With DFT (r2SCAN), we obtain for HfPV2 (space group Cmcm) a lattice parameter along the a axis of 3.352 Å, a lattice parameter b of 9.534 Å, a lattice constant c of 7.429 Å, a ρ_calc of 8.710 g/cm^3, an average distance from each atom to its closest neighbor of 2.452 Å and a smallest interatomic separation of 2.384 Å. With DFT (PBEsol), we obtain for the BeSb2Sn(1 1 0) surface (space group I-42d) (d_slab = 6.4 Å) an electron work function of 4.73 eV. With SOGGA, we obtain for V_Au⁰ in AuCu2Pt9 (space group P4/mmm) (periodic cell with 48 atoms) an electronic density of states near the Fermi level (within about 0.4 eV) of 0.950 states/eV per atom. With DFT (PBEsol), we obtain for Pb3SSe2TeZn (space group Amm2) an average distance from Se to the nearest atom of 2.602 Å. Calculations on ScHfZr5Ti (space group Amm2) with MACE-MPA-0 (machine-learned potential) yield an isotropic shear modulus μ (Hill approximation) of 40.59 GPa, a Hill-averaged Young's modulus of 106.7 GPa, a highest Γ-point phonon frequency of the simulation cell of 168.1 cm-1, a mixing enthalpy with respect to Amm2 ScHfZr6 and Amm2 ScHfTi6 of 15.25 meV per atom, a Voigt-Reuss-Hill Poisson ratio ν_VRH of 0.314 and a polycrystalline longitudinal sound velocity of 4.716 km/s. With DFT (PBEsol), we obtain for S substituting for B in AlB2-type TiB2 (space group P6/mmm) (1 in 16) an electronic density of states near the Fermi level (within about 0.4 eV) of 0.264 states/eV per atom. Calculations on AuHfNb (space group P4/nmm) with DFT (PBEsol) yield a heat of formation of -0.38 eV per atom. Calculations on La2Ni2O5 (space group P42/m) with hybrid DFT (HSE06) yield a calculated band gap of 3.34 eV.